First-principles data

crystal & symmetry & case & method & remark & result \\
\hline
ScCoFeSi2 & I-4m2 & Os atom occupying a Fe lattice site, 1 of 5 replaced & WC & - & near-Fermi-level density of states (DOS, window half-width ≈ 0.4 eV) 0.594 states/eV per atom \\
CeCo12B6 & R-3m & neutral Co vacancy (4-fold site), calculated in a cell of 38 atoms & r2SCAN & doubtful & near-Fermi-level density of states (DOS, window half-width ≈ 0.4 eV) 0.751 states/eV per atom; spin polarization ratio near the Fermi energy -43.08 %; total magnetization of the cell 16.93 μ_B; highest spin magnetic moment among all atomic sites 1.389 μ_B \\
CaLaPt4Sn2 & P-6m2 & - & rMS-RPBEl & - & near-Fermi-level density of states (DOS, window half-width ≈ 0.4 eV) 0.491 states/eV per atom \\
Ba2CuO4 & I4/mmm & neutral O vacancy (next to 1 Cu), calculated in a cell of 35 atoms & r2SCAN & doubtful: the average over energy may be far from the value at the Fermi level itself, and can even change the other way & near-Fermi-level density of states (DOS, window half-width ≈ 0.4 eV) 0.328 states/eV per atom \\
Ca2AgZn3Sn4 & C222 & Bi atom occupying a Sn lattice site (site 3 of 3), 1 of 12 replaced & optPBE-vdW & - & near-Fermi-level density of states (DOS, window half-width ≈ 0.4 eV) 0.240 states/eV per atom \\
Rh3CoNi12 & P4/mmm & - & r2SCAN+rVV10 & - & near-Fermi-level density of states (DOS, window half-width ≈ 0.4 eV) 1.098 states/eV per atom; spin polarization ratio near the Fermi energy -67.32 %; highest spin magnetic moment among all atomic sites 2.060 μ_B \\
Zr4NbCN4 & R-3m & neutral Zr vacancy (next to 6 N), calculated in a cell of 30 atoms & PBEsol & doubtful: it relaxed to a cell whose proportions differ from the given one's by over 8% & near-Fermi-level density of states (DOS, window half-width ≈ 0.4 eV) 0.264 states/eV per atom \\
MoAl5 & P6_322 & Ru atom occupying an Al lattice site (site 2 of 3), 1 of 40 replaced & HSE06 & - & near-Fermi-level density of states (DOS, window half-width ≈ 0.4 eV) 0.199 states/eV per atom \\
SrAuAs & P-6m2 & neutral As antisite on the Au site, calculated in a cell of 24 atoms & PBEsol & - & near-Fermi-level density of states (DOS, window half-width ≈ 0.4 eV) 0.239 states/eV per atom \\
HfZrGe2As2 & P4mm & - & r2SCAN+SOC & - & near-Fermi-level density of states (DOS, window half-width ≈ 0.4 eV) 0.309 states/eV per atom \\
SnGePbSi5 & Cm & - & WC & - & near-Fermi-level density of states (DOS, window half-width ≈ 0.4 eV) 0.105 states/eV per atom \\
Mg2ScGe & P4/mmm & neutral Mg antisite on the Ge site, calculated in a cell of 32 atoms & HSE06 & - & near-Fermi-level density of states (DOS, window half-width ≈ 0.4 eV) 0.306 states/eV per atom \\
CrTi3TaC5 & R3m & Hf substituting for Ti (site 3 of 3), 1 in 12 & MGGAC & - & near-Fermi-level density of states (DOS, window half-width ≈ 0.4 eV) 0.252 states/eV per atom; spin polarization ratio near the Fermi energy 39.62 %; total magnetization of the cell 9.48 μ_B; highest spin magnetic moment among all atomic sites 2.472 μ_B \\
Cu3NiTe4 & P-43m & P substituting for Te, 1 in 16 & r2SCAN+SOC & - & near-Fermi-level density of states (DOS, window half-width ≈ 0.4 eV) 0.688 states/eV per atom \\
ScZr3O & Pm-3m & - & HSE06 & - & near-Fermi-level density of states (DOS, window half-width ≈ 0.4 eV) 0.720 states/eV per atom \\
Sc3Ni7B2 & C2/m & Co substituting for Ni (site 3 of 3), 1 in 21 & r2SCAN & - & near-Fermi-level density of states (DOS, window half-width ≈ 0.4 eV) 0.528 states/eV per atom \\
CuAuSn & F-43m & neutral Au-on-Cu antisite, 24-atom cell & WC & - & near-Fermi-level density of states (DOS, window half-width ≈ 0.4 eV) 0.339 states/eV per atom \\
Sr2Pd4InAs3 & C222 & Cd atom occupying a Pd lattice site (site 1 of 3), 1 of 12 replaced & r2SCAN+rVV10 & - & near-Fermi-level density of states (DOS, window half-width ≈ 0.4 eV) 0.471 states/eV per atom \\
Ca2GaBi4 & I4/mmm & neutral Ga vacancy, 28-atom cell & PBEsol & doubtful & near-Fermi-level density of states (DOS, window half-width ≈ 0.4 eV) 0.452 states/eV per atom \\
ZrFe3B2 & P6/mmm & - & WC & - & near-Fermi-level density of states (DOS, window half-width ≈ 0.4 eV) 0.833 states/eV per atom; spin polarization ratio near the Fermi energy -37.47 %; highest spin magnetic moment among all atomic sites 0.915 μ_B \\
TaNb3Ni4 & I4mm & - & LDA & - & near-Fermi-level density of states (DOS, window half-width ≈ 0.4 eV) 0.696 states/eV per atom \\
Ba2Zn3In4Sn & P-4m2 & Sr substituting for Ba, 25% Sr & HSE06 & doubtful: the k-mesh, or the interpolation on it, may be too coarse & near-Fermi-level density of states (DOS, window half-width ≈ 0.4 eV) 0.302 states/eV per atom \\
Ba4Mg3Zn & P4/mmm & Ga atom occupying a Zn lattice site, 1 of 4 replaced & r2SCAN & - & near-Fermi-level density of states (DOS, window half-width ≈ 0.4 eV) 0.882 states/eV per atom \\
Cu4Pd2Co8NiPt & I4/mmm & - & HSE06 & - & near-Fermi-level density of states (DOS, window half-width ≈ 0.4 eV) 0.388 states/eV per atom; spin polarization ratio near the Fermi energy -48.21 %; highest spin magnetic moment among all atomic sites 2.208 μ_B \\
CeNbO4 & C2/c & Cr substituting for Nb, 1 in 4 & r2SCAN & - & near-Fermi-level density of states (DOS, window half-width ≈ 0.4 eV) 0.298 states/eV per atom; spin polarization ratio near the Fermi energy 97.84 %; total magnetization of the cell 5 μ_B; highest spin magnetic moment among all atomic sites 2.725 μ_B \\
Cu2Al3 & P-3m1 & Pd atom occupying a Cu lattice site, 1 of 12 replaced & PBEsol & - & near-Fermi-level density of states (DOS, window half-width ≈ 0.4 eV) 0.265 states/eV per atom \\
Co2HfCSi & Cmcm & neutral O interstitial, 30-atom cell & r2SCAN & - & near-Fermi-level density of states (DOS, window half-width ≈ 0.4 eV) 0.657 states/eV per atom \\
WVO4 & I4_1md & - & HSE06 & - & near-Fermi-level density of states (DOS, window half-width ≈ 0.4 eV) 0.276 states/eV per atom \\
Sr2Ag4ZnSn3 & C222 & Eu atom occupying a Sr lattice site, 1 of 6 replaced & EV93 & - & near-Fermi-level density of states (DOS, window half-width ≈ 0.4 eV) 0.618 states/eV per atom; spin polarization ratio near the Fermi energy 29.06 %; total magnetization of the cell 7.469 μ_B; highest spin magnetic moment among all atomic sites 6.570 μ_B \\
Mn4AlGe & Pmc21 & - & HISS & - & near-Fermi-level density of states (DOS, window half-width ≈ 0.4 eV) 0.333 states/eV per atom; spin polarization ratio near the Fermi energy -25.03 %; highest spin magnetic moment among all atomic sites 4.077 μ_B \\
Nb3Si5C8 & P3m1 & Sb atom occupying a Si lattice site (site 5 of 5), 20% Sb-doped & LDA & - & near-Fermi-level density of states (DOS, window half-width ≈ 0.4 eV) 0.293 states/eV per atom \\
Ga3AlN2Sb2 & P1 & neutral Sb vacancy (next to 2 Al, 2 Ga and 4 Sb), calculated in a cell of 32 atoms & HISS & - & near-Fermi-level density of states (DOS, window half-width ≈ 0.4 eV) 0.127 states/eV per atom \\